Task: estimate the DFT-r2SCAN result for Sc2C (R-3m).
Answer: mean density of states in a window of roughly ±0.4 eV centred on EF 0.619 states/eV per atom

Q: What does DFT (LDA) give for InPt₃ (R3̄m, no. 166)?
A: The mean density of states in a window of roughly ±0.4 eV centred on EF is 0.663 states/eV per atom.

Task: estimate the DFT-PBEsol result for Sr2Ni2In3Sn3 (C2).
Answer: mean density of states in a window of roughly ±0.4 eV centred on EF 0.428 states/eV per atom, Hill shear modulus 24.70 GPa, VRH Young's modulus 65.40 GPa, highest Gamma-point phonon wavenumber of the calculated cell 237.1 cm⁻¹, mixing energy relative to SrNiSn₃ and SrNiIn₃ in the I4mm structure -15.66 meV atom⁻¹ and Poisson's ratio from the Hill-averaged bulk and shear moduli 0.324

Q: What does DFT-r2SCAN give for Ir₃RuSr₈ (Pm3̄m, no. 221)?
A: The mean density of states in a window of roughly ±0.4 eV centred on EF is 0.724 states/eV per atom.

Task: estimate the rVV10 result for MoWNbS₆ (Cm, no. 8).
Answer: mean density of states in a window of roughly ±0.4 eV centred on EF 0.342 states/eV per atom and mixing energy relative to W₂MoS₆ and Nb₂MoS₆ in the Cm structure 0.979 meV atom⁻¹

Q: What does DFT-r2SCAN give for Cu₄ScLuO₈ (I4̄, no. 82)?
A: The mean density of states in a window of roughly ±0.4 eV centred on EF is 0.247 states/eV per atom, the spin polarization around the Fermi energy is 89.70 %, the highest Gamma-point phonon wavenumber of the calculated cell is 661.9 cm⁻¹, the largest atomic spin magnetic moment is 0.340 Bohr magnetons and the mixing energy relative to ScCu₂O₄ and LuCu₂O₄ in the I41/a structure is 1.692 meV atom⁻¹.

Task: estimate the HISS result for Zr₃P₄ (I4̄3d, no. 220).
Answer: mean density of states in a window of roughly ±0.4 eV centred on EF 0.106 states/eV per atom

Task: estimate the r2SCAN+rVV10 result for AlNi₂Ge (P4/mmm, no. 123).
Answer: mean density of states in a window of roughly ±0.4 eV centred on EF 0.317 states/eV per atom

Task: estimate the DFT-PBEsol result for Ga₂AlPd₃O₆ (C2/m, no. 12).
Answer: mean density of states in a window of roughly ±0.4 eV centred on EF 0.170 states/eV per atom, Hill shear modulus 83.91 GPa, VRH Young's modulus 219.8 GPa, highest Gamma-point phonon wavenumber of the calculated cell 723.6 cm⁻¹, mixing energy relative to PdGaO₂ and PdAlO₂ in the R3̄m structure 4.143 meV atom⁻¹ and Poisson's ratio from the Hill-averaged bulk and shear moduli 0.310

Task: estimate the DFT-HSE06 result for ZrHf₂CN₂ (Fmmm, no. 69).
Answer: mean density of states in a window of roughly ±0.4 eV centred on EF 0.189 states/eV per atom

Task: estimate the MS-B86bl result for ditungsten nitride (Pmmn, no. 59).
Answer: mean density of states in a window of roughly ±0.4 eV centred on EF 0.353 states/eV per atom

Q: What does HSE03 give for ZrWC₂ (P6̄, no. 174)?
A: The mean density of states in a window of roughly ±0.4 eV centred on EF is 0.375 states/eV per atom.

Task: estimate the r2SCAN+D3(BJ)-ATM result for Cu2GeS3 (Imm2).
Answer: mean density of states in a window of roughly ±0.4 eV centred on EF 0.103 states/eV per atom

Q: What does revTPSS give for Zr3C2P (P63/mmc)?
A: The mean density of states in a window of roughly ±0.4 eV centred on EF is 0.288 states/eV per atom.

Q: What does GAM give for Sn4Ge7Si (P3m1) (-1% biaxial strain in the (0001) plane)?
A: The mean density of states in a window of roughly ±0.4 eV centred on EF is 0.154 states/eV per atom.

Task: estimate the rev-vdW-DF2 result for Ni₄AuPdRh₂Ge₄ (I4mm, no. 107) (+0.8% (001) biaxial strain).
Answer: mean density of states in a window of roughly ±0.4 eV centred on EF 0.337 states/eV per atom

Task: estimate the DFT-r2SCAN result for Mo₂TiWS₈ (P6̄m2, no. 187).
Answer: mean density of states in a window of roughly ±0.4 eV centred on EF 0.137 states/eV per atom

Q: What does N12 give for ordered In₀.₅Ga₁.₅CuO₃ (C2/m, no. 12)?
A: The mean density of states in a window of roughly ±0.4 eV centred on EF is 0.089 states/eV per atom.

Q: What does HISS give for Al₉WMo₂ (Fmmm, no. 69)?
A: The mean density of states in a window of roughly ±0.4 eV centred on EF is 0.264 states/eV per atom.

Task: estimate the HSE12s result for ordered MgZn₀.₇₅Cd₀.₂₅In (P4̄3m, no. 215).
Answer: mean density of states in a window of roughly ±0.4 eV centred on EF 0.329 states/eV per atom, highest Gamma-point phonon wavenumber of the calculated cell 208.4 cm⁻¹ and mixing energy relative to MgZnIn and MgCdIn in the F4̄3m structure 0.658 meV atom⁻¹

Task: estimate the WC result for Ga₆PtNiCo₄ (I4/mmm, no. 139).
Answer: mean density of states in a window of roughly ±0.4 eV centred on EF 0.448 states/eV per atom

Task: estimate the optB88-vdW result for Nb₂Se (P4/nmm, no. 129).
Answer: mean density of states in a window of roughly ±0.4 eV centred on EF 0.616 states/eV per atom

Q: What does SCAN give for Zn₂HgSeTe₂ (P2, no. 3)?
A: The mean density of states in a window of roughly ±0.4 eV centred on EF is 0.049 states/eV per atom.

Q: What does rMS-RPBEl give for In₈AuCu₃ (Pm3̄m, no. 221)?
A: The mean density of states in a window of roughly ±0.4 eV centred on EF is 0.318 states/eV per atom.